Calculated properties

monoclinic Ag2 O3 Ti1 (C2/c, No. 15) by an optimally tuned hybrid with spin-orbit coupling => calculated band gap 3.5 eV
monoclinic Ag4 S5 Te1 (Cm, No. 8) by r²SCAN+rVV10 => calculated band gap 0.6 eV
Mn7Ge (I4mm) by DFT-r2SCAN => calculated band gap 0.0 eV
trigonal Al1 Dy1 Fe2 (P$\bar{3}$m1, No. 164) by DFT-r2SCAN (remark: 4f levels left out) => calculated band gap 0.0 eV
wurtzite-stannite Cu2ZnGeS4 (Pmn21) by DD-r²SCANH with spin-orbit coupling => calculated band gap 1.9 eV; vs experimental value: band gap 2.04 eV (orthorhombic)
trigonal O6 Sb1 Ti1 Y1 (P312, No. 149) by DFT-HSE06 => calculated band gap 4.6 eV
trigonal In1 O3 Si1 (P$\bar{3}$1m, No. 162) by DFT-HSE06 => calculated band gap 4.3 eV
trigonal Ag1 Nb2 S4 (P3m1, No. 156) by r²SCAN+rVV10 => calculated band gap 0.0 eV
triclinic O7 Pa2 Pb2 (P1, No. 1) by DFT-HSE06 => calculated band gap 3.1 eV
orthorhombic In3 O7 Sb1 (Cmcm, No. 63), start: r²SCAN by GW (G₀W₀@r²SCAN) => calculated band gap 2.6 eV
monoclinic Al1 Rb1 S3 (Cc, No. 9) by DD-RSH-CAM with spin-orbit coupling => calculated band gap 5.0 eV
cubic F48 P1 S7 (Im$\bar{3}$m, No. 229) by DFT-HSE06 => calculated band gap 0.0 eV
monoclinic Al48 Ge11 O96 Ti1 (C2/m, No. 12) by DFT-r2SCAN => calculated band gap 3.2 eV
tetragonal Al1 Hg2 Li1 Se4 (I$\bar{4}$, No. 82) by DD-RSH-CAM with spin-orbit coupling => calculated band gap 2.2 eV
AgMg2InS4 (I-42m) by r²SCAN+rVV10 => calculated band gap 2.2 eV
Zn2V2O7 (P-1) by DD-RSH-CAM with spin-orbit coupling => calculated band gap 5.2 eV
rhombohedral B2 O6 Sn1 Zn1 (R$\bar{3}$, No. 148) by DFT-HSE06 => calculated band gap 5.2 eV
orthorhombic Se4 Sn1 Sr2 (Ama2, No. 40), start: r²SCAN by GW (G₀W₀@r²SCAN) => calculated band gap 3.4 eV
monoclinic La1 Lu7 O32 Ta8 (C2, No. 5) by r²SCANh => calculated band gap 5.5 eV
Ca2Ga2GeO7 (P21) by DD-r²SCANH with spin-orbit coupling => calculated band gap 6.7 eV
monoclinic Ag4 O5 Te1 (C2/c, No. 15) by DFT-HSE06 => calculated band gap 1.0 eV
monoclinic Mg2 Te3 Zn1 (Cc, No. 9) by DFT-HSE06 => calculated band gap 2.8 eV
BaZnO2 (P3121) by DD-r²SCANH with spin-orbit coupling => calculated band gap 5.0 eV
Pb16Zn4Ti3GeNb8O48 (Cm) by DFT-HSE06 => calculated band gap 3.0 eV